H atom transfer from adsorbed SiH₂Cl to the Si-terminated Mo₅Si₃(110) surface, leaving SiHCl* | harmonic transition-state theory on optB88-vdW//rev-vdW-DF2 (remark: the same calculation in rev-vdW-DF2 missed its lab check on barriers) | log10 of the forward rate coefficient in s⁻¹ at 200 °C 5.6 | log10 of the forward rate coefficient in s⁻¹ at 300 °C 7.0 | log10 of the forward rate coefficient in s⁻¹ at 400 °C 8.0 | log10 of the reverse reaction rate per site in s⁻¹ at unit coverages and 300 °C 6.0
CH₃CH₂CH₂(a) → CH₃CH₂CH(a) + H(a) on the Ru(101̄5) facet | harmonic transition-state theory on r2SCAN+rVV10//rev-vdW-DF2 (remark: the same calculation in rev-vdW-DF2 missed its lab check on barriers) | log10 of the forward rate coefficient in s⁻¹ at 200 °C 8.1 | log10 of the forward rate coefficient in s⁻¹ at 300 °C 9.0 | log10 of the forward rate coefficient in s⁻¹ at 400 °C 9.7 | log10 of the reverse reaction rate per site in s⁻¹ at unit coverages and 300 °C 6.3
reaction Ta(Cp)* → Ta* + (Cp)* on Al-terminated Al3Ta(110) | harmonic transition-state theory on r2SCAN+rVV10//rev-vdW-DF2 (remark: the same calculation in rev-vdW-DF2 missed its lab check on barriers) | log10 of the forward rate coefficient in s⁻¹ at 200 °C -18.6 | log10 of the forward rate coefficient in s⁻¹ at 300 °C -13.1 | log10 of the forward rate coefficient in s⁻¹ at 400 °C -9.2 | log10 of the reverse reaction rate per site in s⁻¹ at unit coverages and 300 °C 8.0
reaction of CoCl* with H* forming Co* and HCl* on Co(0001) | harmonic transition-state theory on rev-vdW-DF2 (remark: this method missed its lab check on barriers; probably too high; no saddle, and the path may rise further) | log10(k_f/s⁻¹) at 200 °C, per site at unit coverages -5.7 | log10(k_f/s⁻¹) at 300 °C, per site at unit coverages -2.0 | log10(k_f/s⁻¹) at 400 °C, per site at unit coverages 0.5 | log10 of the reverse reaction rate per site in s⁻¹ at unit coverages and 300 °C 11.4
Mo(HF)(NH)F₃_ads → Mo(NH)F₃_ads + HF_ads on Mo₂N(001) (β phase, Mo/N surface termination) | harmonic transition-state theory on RPBE//rev-vdW-DF2 | log10 of the forward rate coefficient in s⁻¹ at 200 °C 12.5 | log10 of the forward rate coefficient in s⁻¹ at 300 °C 12.5 | log10 of the forward rate coefficient in s⁻¹ at 400 °C 12.5 | log10 of the reverse reaction rate per site in s⁻¹ at unit coverages and 300 °C 12.1
CCCCC* → CCCC* + C* on Mo(110) | harmonic transition-state theory on rev-vdW-DF2 (remark: this method missed its lab check on barriers) | log10 of the forward rate coefficient in s⁻¹ at 200 °C 4.9 | log10 of the forward rate coefficient in s⁻¹ at 300 °C 6.4 | log10 of the forward rate coefficient in s⁻¹ at 400 °C 7.4 | log10 of the reverse reaction rate per site in s⁻¹ at unit coverages and 300 °C -0.1
reaction CH₂CCCHCHCH* + O* → CH₂CCCHCHC* + OH* on the Rh(211) surface | harmonic transition-state theory on rev-vdW-DF2 (remark: this method missed its lab check on barriers) | log10(k_f/s⁻¹) at 200 °C, per site at unit coverages 1.0 | log10(k_f/s⁻¹) at 300 °C, per site at unit coverages 3.1 | log10(k_f/s⁻¹) at 400 °C, per site at unit coverages 4.5 | log10 of the reverse reaction rate per site in s⁻¹ at unit coverages and 300 °C -0.7
the reaction CH3C* → CH3* + C* on Al-terminated θ-CuAl2(001) | harmonic transition-state theory on optB88-vdW//rev-vdW-DF2 (remark: the same calculation in rev-vdW-DF2 missed its lab check on barriers) | log10 of the forward rate coefficient in s⁻¹ at 200 °C -6.6 | log10 of the forward rate coefficient in s⁻¹ at 300 °C -3.1 | log10 of the forward rate coefficient in s⁻¹ at 400 °C -0.6 | log10 of the reverse reaction rate per site in s⁻¹ at unit coverages and 300 °C 0.1
the reaction CH2CHCHCH2O* → CH2CHCHCH2* + O* on Ir(211) | harmonic transition-state theory on rev-vdW-DF2 (remark: this method missed its lab check on barriers) | log10 of the forward rate coefficient in s⁻¹ at 200 °C 1.7 | log10 of the forward rate coefficient in s⁻¹ at 300 °C 3.9 | log10 of the forward rate coefficient in s⁻¹ at 400 °C 5.4 | log10 of the reverse reaction rate per site in s⁻¹ at unit coverages and 300 °C -4.0
SiHCl* dissociation into SiH* and Cl* on the Si-terminated C49-TiSi₂(021) surface (a < c < b) | harmonic transition-state theory on RPBE//rev-vdW-DF2 | log10 of the forward rate coefficient in s⁻¹ at 200 °C 9.4 | log10 of the forward rate coefficient in s⁻¹ at 300 °C 9.9 | log10 of the forward rate coefficient in s⁻¹ at 400 °C 10.3 | log10 of the reverse reaction rate per site in s⁻¹ at unit coverages and 300 °C 6.3
SiI₂(CH₃)₂(a) → SiI(CH₃)₂(a) + I(a) on the Cu(111) facet | harmonic transition-state theory on optB88-vdW//rev-vdW-DF2 (remark: the same calculation in rev-vdW-DF2 missed its lab check on barriers) | log10 of the forward rate coefficient in s⁻¹ at 200 °C 7.8 | log10 of the forward rate coefficient in s⁻¹ at 300 °C 8.7 | log10 of the forward rate coefficient in s⁻¹ at 400 °C 9.3 | log10 of the reactive sticking coefficient at 300 °C -1.0
loss of one H atom from adsorbed CH₃CH(CH₃)NH₂ to the Ni/Si-terminated NiSi(111) surface, leaving CH₃CH(CH₃)NH* and H* | harmonic transition-state theory on optB88-vdW//rev-vdW-DF2 (remark: the same calculation in rev-vdW-DF2 missed its lab check on barriers) | log10 of the forward rate coefficient in s⁻¹ at 200 °C 6.7 | log10 of the forward rate coefficient in s⁻¹ at 300 °C 7.8 | log10 of the forward rate coefficient in s⁻¹ at 400 °C 8.6 | log10 of the reverse reaction rate per site in s⁻¹ at unit coverages and 300 °C 3.0 | log10 of the reactive sticking coefficient at 300 °C 0.0
loss of one H atom from adsorbed CNH₂ to the Al/Ir-terminated IrAl(110) surface, leaving CNH* and H* | harmonic transition-state theory on optB88-vdW//rev-vdW-DF2 (remark: the same calculation in rev-vdW-DF2 missed its lab check on barriers) | log10 of the forward rate coefficient in s⁻¹ at 200 °C 1.2 | log10 of the forward rate coefficient in s⁻¹ at 300 °C 3.3 | log10 of the forward rate coefficient in s⁻¹ at 400 °C 4.7 | log10 of the reverse reaction rate per site in s⁻¹ at unit coverages and 300 °C -1.2
elementary step AlH(CH₃)Cl* → Al(CH₃)Cl* + H* on the Al-terminated (110) surface of γ-TiAl | harmonic transition-state theory on rev-vdW-DF2 (remark: this method missed its lab check on barriers) | log10 of the forward rate coefficient in s⁻¹ at 200 °C 13.0 | log10 of the forward rate coefficient in s⁻¹ at 300 °C 13.1 | log10 of the forward rate coefficient in s⁻¹ at 400 °C 13.1 | log10 of the reverse reaction rate per site in s⁻¹ at unit coverages and 300 °C 8.4 | log10 of the reactive sticking coefficient at 300 °C 0.0
the reaction Ti(NH)Cl* + H* → Ti(NH)* + HCl* on N/Ti-terminated TiN(100) | harmonic transition-state theory on optB88-vdW//rev-vdW-DF2 (remark: the same calculation in rev-vdW-DF2 missed its lab check on barriers; the saddle is only one stage's, and another may be higher; freeing the products takes more than this barrier; a lower minimum lies just before the saddle; DFT didn't follow the whole path; a reactant or product has no intact minimum) | log10(k_f/s⁻¹) at 200 °C, per site at unit coverages -11.5 | log10(k_f/s⁻¹) at 300 °C, per site at unit coverages -7.0 | log10(k_f/s⁻¹) at 400 °C, per site at unit coverages -3.8
SiI₃CH₂CHCH₂* → SiI₂CH₂CHCH₂* + I* step on the Si-terminated IrSi(011) slab (axes b < a < c) | harmonic transition-state theory on optB88-vdW//rev-vdW-DF2 (remark: the same calculation in rev-vdW-DF2 missed its lab check on barriers) | log10 of the forward rate coefficient in s⁻¹ at 200 °C 7.4 | log10 of the forward rate coefficient in s⁻¹ at 300 °C 8.4 | log10 of the forward rate coefficient in s⁻¹ at 400 °C 9.1 | log10 of the reverse reaction rate per site in s⁻¹ at unit coverages and 300 °C -8.2 | log10 of the reactive sticking coefficient at 300 °C -0.1
Ta(CH₃O)(NH)*-to-Ta(CH₃OH)N* step on an ε-TaN(101̄1) slab terminated by N atoms | harmonic transition-state theory on optB88-vdW//rev-vdW-DF2 (remark: the same calculation in rev-vdW-DF2 missed its lab check on barriers) | log10 of the forward rate coefficient in s⁻¹ at 200 °C -8.6 | log10 of the forward rate coefficient in s⁻¹ at 300 °C -5.0 | log10 of the forward rate coefficient in s⁻¹ at 400 °C -2.4 | decadic logarithm of the backward rate coefficient in s⁻¹ at 300 °C 6.9
conversion of adsorbed Ni(tmeda)Cl₂ and adsorbed AlI₃ to adsorbed Ni(tmeda)Cl and adsorbed AlClI₃ on the Al/Ni termination of NiAl(110), tmeda: tetramethylethylenediamine | harmonic transition-state theory on RPBE//rev-vdW-DF2 (remark: the saddle is mainly another motion than the bond's breaking; further bonds break past the saddle) | log10(k_f/s⁻¹) at 200 °C, per site at unit coverages 8.3 | log10(k_f/s⁻¹) at 300 °C, per site at unit coverages 9.0 | log10(k_f/s⁻¹) at 400 °C, per site at unit coverages 9.5
the reaction SiH3SiH2* → SiH3* + SiH2* on Ni-terminated δ-Ni2Si(100) (axes b < a < c) | harmonic transition-state theory on r2SCAN+rVV10//rev-vdW-DF2 (remark: the same calculation in rev-vdW-DF2 missed its lab check on barriers; a bond is so stretched that an adsorbate may be little more than its pieces; the barrier may be too low, as DFT didn't follow the whole path) | log10 of the forward rate coefficient in s⁻¹ at 200 °C 8.6 | log10 of the forward rate coefficient in s⁻¹ at 300 °C 9.3 | log10 of the forward rate coefficient in s⁻¹ at 400 °C 9.7
the reaction cyclo[CH2CH2CHCHCH]* → CpH* + H* on Si-terminated TaSi2(10-12) | harmonic transition-state theory on RPBE//rev-vdW-DF2 | log10 of the forward rate coefficient in s⁻¹ at 200 °C 4.3 | log10 of the forward rate coefficient in s⁻¹ at 300 °C 5.9 | log10 of the forward rate coefficient in s⁻¹ at 400 °C 7.1 | log10 of the reverse reaction rate per site in s⁻¹ at unit coverages and 300 °C 8.5
the reaction CoCl2* → CoCl* + Cl* on Co/Si-terminated CoSi2(110) | harmonic transition-state theory on r2SCAN+rVV10//rev-vdW-DF2 (remark: the same calculation in rev-vdW-DF2 missed its lab check on barriers; it probably has a faster way to split) | log10 of the forward rate coefficient in s⁻¹ at 200 °C 12.6 | log10 of the forward rate coefficient in s⁻¹ at 300 °C 12.8 | log10 of the forward rate coefficient in s⁻¹ at 400 °C 12.9 | log10 of the reverse reaction rate per site in s⁻¹ at unit coverages and 300 °C 3.4 | log10 of the reactive sticking coefficient at 300 °C 0.0
H atom transfer from adsorbed SiH₃N(CH₃)₂ to the Si-terminated NiSi₂(111) surface, leaving SiH₂N(CH₃)₂* | harmonic transition-state theory on rev-vdW-DF2 (remark: this method missed its lab check on barriers) | log10 of the forward rate coefficient in s⁻¹ at 200 °C 9.4 | log10 of the forward rate coefficient in s⁻¹ at 300 °C 9.8 | log10 of the forward rate coefficient in s⁻¹ at 400 °C 10.1 | log10 of the reverse reaction rate per site in s⁻¹ at unit coverages and 300 °C 6.3 | log10 of the reactive sticking coefficient at 300 °C -0.9
the reaction cyclo[CH(SiCl3)CHCHCHCH]* → (Cp)* + SiCl3* on Si-terminated NbSi2(10-12) | harmonic transition-state theory on r2SCAN+rVV10//rev-vdW-DF2 (remark: the same calculation in rev-vdW-DF2 missed its lab check on barriers) | log10 of the forward rate coefficient in s⁻¹ at 200 °C -4.9 | log10 of the forward rate coefficient in s⁻¹ at 300 °C -1.8 | log10 of the forward rate coefficient in s⁻¹ at 400 °C 0.4 | log10 of the reverse reaction rate per site in s⁻¹ at unit coverages and 300 °C -4.2 | log10 of the reactive sticking coefficient at 300 °C -7.7
H atom transfer from adsorbed CHOH to the Al-terminated RuAl(100) surface, leaving COH* | harmonic transition-state theory on RPBE//rev-vdW-DF2 | log10 of the forward rate coefficient in s⁻¹ at 200 °C 2.5 | log10 of the forward rate coefficient in s⁻¹ at 300 °C 4.4 | log10 of the forward rate coefficient in s⁻¹ at 400 °C 5.7 | log10 of the reverse reaction rate per site in s⁻¹ at unit coverages and 300 °C 7.7
reaction cyclo[CH2CHCHCHCHCH]* → C6H6* + H* on Ru/Si-terminated CsCl-type RuSi(110) | harmonic transition-state theory on RPBE//rev-vdW-DF2 | log10 of the forward rate coefficient in s⁻¹ at 200 °C 8.0 | log10 of the forward rate coefficient in s⁻¹ at 300 °C 9.1 | log10 of the forward rate coefficient in s⁻¹ at 400 °C 9.9 | log10 of the reverse reaction rate per site in s⁻¹ at unit coverages and 300 °C 6.3
loss of one I atom from adsorbed AlFI₃ to the Al/Rh-terminated RhAl(110) surface, leaving AlFI₂* and I* | harmonic transition-state theory on rev-vdW-DF2 (remark: this method missed its lab check on barriers; an adsorbate has partly split; the barrier may be too low, as DFT didn't follow the whole path) | log10 of the forward rate coefficient in s⁻¹ at 200 °C 10.5 | log10 of the forward rate coefficient in s⁻¹ at 300 °C 10.8 | log10 of the forward rate coefficient in s⁻¹ at 400 °C 11.0
the reaction COH* → OH* + C* on Al/Co-terminated CoAl(110) | harmonic transition-state theory on r2SCAN+rVV10//rev-vdW-DF2 (remark: the same calculation in rev-vdW-DF2 missed its lab check on barriers; the slab's lower magnetic state isn't used) | log10 of the forward rate coefficient in s⁻¹ at 200 °C 1.3 | log10 of the forward rate coefficient in s⁻¹ at 300 °C 3.3 | log10 of the forward rate coefficient in s⁻¹ at 400 °C 4.7 | log10 of the reverse reaction rate per site in s⁻¹ at unit coverages and 300 °C -0.2
reaction C6H6* → cyclo[CCHCHCHCHCH]* + H* on Si-terminated tetragonal MoSi2(112) precovered with 16.9 Si per nm², slab area 1.24 × 10⁻¹⁴ cm² per cell | harmonic transition-state theory on optB88-vdW//rev-vdW-DF2 (remark: the same calculation in rev-vdW-DF2 missed its lab check on clean surfaces' barriers; the surface itself rearranges; the layer rearranges into a lower form than its reference; the layer has a lower arrangement that the search missed; counts from the reactant's rearranged layer; the top may be too high, as its layer is in a higher form than the reactant's) | log10 of the forward rate coefficient in s⁻¹ at 200 °C -2.7 | log10 of the forward rate coefficient in s⁻¹ at 300 °C -0.1 | log10 of the forward rate coefficient in s⁻¹ at 400 °C 1.7 | log10 of the reverse reaction rate per site in s⁻¹ at unit coverages and 300 °C -8.5
surface reaction CHCHC* → CHC* + CH* on the Si termination of TiSi(210) indexed with b < c < a | harmonic transition-state theory on r2SCAN+rVV10//rev-vdW-DF2 (remark: the same calculation in rev-vdW-DF2 missed its lab check on barriers) | log10 of the forward rate coefficient in s⁻¹ at 200 °C -1.3 | log10 of the forward rate coefficient in s⁻¹ at 300 °C 1.3 | log10 of the forward rate coefficient in s⁻¹ at 400 °C 3.1 | log10 of the reverse reaction rate per site in s⁻¹ at unit coverages and 300 °C 5.3